Computed values

According to DFT-r2SCAN, TiMnPtAl [F-43m] has a largest phonon frequency in the Brillouin zone of 411 cm-1, a maximum longitudinal phonon frequency at the Gamma point of 360 cm-1, a centroid of the phonon DOS of 238 cm-1, a TD derived from the average phonon frequency of 457 K, a maximum phonon gap of 64 cm-1 and an E_ZPE of 44.3 meV per atom.

At the r2SCAN+U and PBEsol+U level, Br5K2U [Pnma, no. 62] shows a wavenumber of the most intense infrared band of 117 cm-1, a maximum IR mode intensity of 194 km/mol, a sum of infrared (IR) band intensities of 707 km/mol and a highest polar LO phonon frequency of 165 cm-1.

At the DFT-r2SCAN level, CaN4WZn2 [Pmn21, no. 31] (remark: signs depend on the cell's orientation) shows a NLO coefficient d31 of 13.5 pm/V, a NLO coefficient d33 of -13.2 pm/V and a NLO coefficient d32 of 6.33 pm/V.

According to r2SCAN+U and HSE06, BaCrO5Sr2 [I4/mcm, no. 140] has a wavenumber of the most intense infrared band of 719 cm-1, a maximum IR mode intensity of 1660 km/mol, a sum of infrared (IR) band intensities of 6699 km/mol and a highest polar LO phonon frequency of 796 cm-1.